{"formula": "AlH(CH3)2 adsorbed on Al-terminated RuAl(100) precovered with 3.1 (Cp) per nm²", "case": "cell cross-section 1.61 nm^2", "xc": "rev-vdW-DF2", "remark": "an adsorbed state may be short-lived", "shortest H–Al bond length between adsorbate and surface [Å]": 1.76, "length of the Al–C bond in the adsorbed state [Å]": 1.97, "length of the Al–H bond in the adsorbed state [Å]": 1.74}
{"formula": "atomic H adsorbed on Al/Cu-terminated η2-CuAl(001) (axes b < c < a)", "xc": "rev-vdW-DF2", "shortest H–Al bond length between adsorbate and surface [Å]": 1.60}